First-principles data

Mo randomly substituted for Rh in elemental rhodium (Fm-3m, No. 225) (c = 12.0/100 per lattice site) was studied in LDA on PBEsol geometries, where its N(EF) equals 1.1 states/(eV atom).

Within RPBE on rescaled r²SCAN geometries, a freestanding 3.22-nm-thick (010)-oriented thin film of zirconium disilicide (Cmcm, No. 63) (21 atomic planes, both surfaces ending in Si 2.14 Å above the adjacent Zr plane as cut) is found to have a N(EF) of 0.355 states/(eV atom).